DFT results

With transition-state theory on HSE06-D3(BJ)//r2SCAN+rVV10, we obtain for tetrakis(dimethylamido)hafnium adsorbed on a full inhibitor layer of aniline (bound by aniline → C6H6N* + H*; 1.7 per nm²), less one molecule per cell, on bare a-HfO₂ (1.19 nm² cell, gas at 10 Pa) (remark: not checked against measurements; one patch of a glass that a learned potential made; the reference layer relaxed to a lower form; with estimated vibrations) a log10 of the equilibrium fractional coverage by the intact molecule, ignoring reactions (250 °C) of 0.0.
With transition-state theory on r2SCAN+rVV10, we obtain for MoO2Br2 adsorbed on a full inhibitor layer of butanethiol (bound by BuSH → C4H9S* + ½ H2; 6.1 per nm²), less one molecule per cell, on W (110), bare (1.48 nm² cell, gas at 10 Pa) (remark: not checked against measurements; it binds more strongly between the inhibitors; the adsorbed precursor is ionized, so this holds only at about one per cell; the reference layer relaxed to a lower form; with estimated vibrations) a log10 of the equilibrium fractional coverage by the intact molecule, ignoring reactions (400 °C) of -5.7.
With transition-state theory on r2SCAN+rVV10, we obtain for Mo(CO)6 adsorbed on a full inhibitor layer of hexafluoroacetylacetone (enol) (bound by Hhfac → C5HO2F6* + ½ H2; 2.8 per nm²) on clean (100) surface of TiN (1.78 nm² cell, gas at 10 Pa) (remark: not checked against measurements; its electronic state is in doubt; with estimated vibrations) a log10 of the equilibrium fractional coverage by the intact molecule, ignoring reactions (250 °C) of -8.9.